Computed values

PbW3 in Pm-3n, +1.5% biaxial strain in the (111) plane / PET-OMat-S (machine-learned potential) / strain energy: 5.023 meV/atom / average in-plane normal stress (+ tensile, − compressive): 3.000 GPa
Ni2Ag2In5Bi in P3m1, -3% biaxial strain in the (0001) plane / SevenNet-0 (machine-learned potential) / strain energy: 8.582 meV/atom / average in-plane normal stress (+ tensile, − compressive): -2.145 GPa
Cd2BaP2 in P-3m1, +3% biaxial strain in the (11-20) plane, other dimensions held / r²SCAN / strain energy: 17.88 meV/atom / average in-plane normal stress (+ tensile, − compressive): 3.535 GPa
AgK2Cl in Cmcm, +4.5% shear strain between [001] and [100] / MACE-MPA-0 (machine-learned potential) / strain energy: 1.456 meV/atom / τ: 0.296 GPa
Ca2Au5Al2 in P4/mmm, +1% biaxial strain in the (100) plane, other dimensions held / SevenNet-l3i5 (machine-learned potential) / strain energy: 1.515 meV/atom / average in-plane normal stress (+ tensile, − compressive): 1.108 GPa
ZnBeSeTe in Pmm2, -2% biaxial strain in the (010) plane / r2SCAN+D3(BJ) / strain energy: 8.271 meV/atom / average in-plane normal stress (+ tensile, − compressive): -2.816 GPa
MnBa2P2O8 in C2/m, +1.6% biaxial strain in the (001) plane, other dimensions held / CHGNet 0.3.0 (machine-learned potential) / strain energy: 3.399 meV/atom / average in-plane normal stress (+ tensile, − compressive): 1.935 GPa
Ni3Pt5Fe2 in C2/m, +2% uniaxial strain along [010], other dimensions held / EAM (force field) / strain energy: 4.114 meV/atom / applied uniaxial stress (σ > 0 for tension): 5.181 GPa
Sn2Cr in P6222, -0.75% biaxial strain in the (0001) plane / SevenNet-0 (machine-learned potential) / strain energy: 0.536 meV/atom / average in-plane normal stress (+ tensile, − compressive): -0.522 GPa
A15 Nb3Sn in Pm-3n, -3% biaxial strain in the (110) plane, other dimensions held / HSE / strain energy: 32.47 meV/atom / average in-plane normal stress (+ tensile, − compressive): -12.72 GPa
AgRuF6 in R-3, +2.4% uniaxial strain along [0001] / HSE (remark: doubtful: the cell may not be fully relaxed) / strain energy: 0.254 meV/atom
V2CAs2 in R-3m, +1.5% biaxial strain in the (0001) plane / rev-vdW-DF2 / strain energy: 5.596 meV/atom / average in-plane normal stress (+ tensile, − compressive): 4.058 GPa
Cd3S2Te in Cm, +1.5% biaxial strain in the (001) plane / PET-OMat-S (machine-learned potential) / strain energy: 3.312 meV/atom / average in-plane normal stress (+ tensile, − compressive): 1.198 GPa
MnCo2InN in P4/mmm, +1.6% uniaxial strain along [001], other dimensions held / MACE-MPA-0 (machine-learned potential) / strain energy: 2.722 meV/atom / applied uniaxial stress (σ > 0 for tension): 4.635 GPa
trirutile-type Ta2MgO6, -3% biaxial strain in the (001) plane / MACE-MPA-0 (machine-learned potential) / strain energy: 22.53 meV/atom / average in-plane normal stress (+ tensile, − compressive): -10.57 GPa
alpha-Bi2SeO5, +3.6% shear strain between [001] and [100] / r2SCAN+D3(BJ) / strain energy: 1.495 meV/atom / τ: 0.839 GPa
YbRbSe2 in R-3m, +1% biaxial strain in the (0001) plane, other dimensions held / MACE-MPA-0 (machine-learned potential) (remark: doubtful: it relaxed to a cell whose proportions differ from the given one's by over 8%) / strain energy: 1.193 meV/atom / average in-plane normal stress (+ tensile, − compressive): 0.562 GPa
TiIn2F6 in P-3m1, +0.8% uniaxial strain along [1-100] / WC / strain energy: 0.051 meV/atom / applied uniaxial stress (σ > 0 for tension): 0.135 GPa
Sb4S3 in R-3m, +2% biaxial strain in the (0001) plane / rev-vdW-DF2 / strain energy: 5.422 meV/atom / average in-plane normal stress (+ tensile, − compressive): 1.664 GPa
MgTe in Fm-3m, +0.5% uniaxial strain along [001] / CHGNet 0.3.0 (machine-learned potential) / strain energy: 0.064 meV/atom / applied uniaxial stress (σ > 0 for tension): 0.148 GPa
SrSb4O6Br2 in I4/mmm, +1.5% biaxial strain in the (001) plane / r2SCAN+D3(BJ)-ATM / strain energy: 4.721 meV/atom / average in-plane normal stress (+ tensile, − compressive): 2.788 GPa
δ′-Ti2N, +1.2% uniaxial strain along [001] / GFN1-xTB (tight binding) / strain energy: 0.835 meV/atom / applied uniaxial stress (σ > 0 for tension): 1.483 GPa
In4PtIrBa2 in Amm2, +2% uniaxial strain along [010], other dimensions held / PET-OMat-S (machine-learned potential) / strain energy: 2.649 meV/atom / applied uniaxial stress (σ > 0 for tension): 1.528 GPa
IrGe4 in P3121, +2% uniaxial strain along [11-20] / SevenNet-l3i5 (machine-learned potential) / strain energy: 1.299 meV/atom / applied uniaxial stress (σ > 0 for tension): 1.151 GPa